## RbAgCuBr4 (P42/mmc), -2% biaxial strain in the (100) plane
GGA-PBEsol results
lattice constant c: 9.260 Å
density: 4.093 g/cm³
mean distance to the nearest neighbour: 2.585 Å
shortest distance from Br to its first shell of neighbours: 2.413 Å
longest distance from Br to its first shell of neighbours: 2.615 Å
strain normal to the (100) plane: 1.500 %

## La2FeCoSi2 (P-4m2), -1% biaxial strain in the (100) plane
GGA-PBE results
lattice constant c: 7.324 Å
density: 6.291 g/cm³
mean distance to the nearest neighbour: 2.550 Å
shortest distance from La to its first shell of neighbours: 3.024 Å
longest distance from La to its first shell of neighbours: 3.445 Å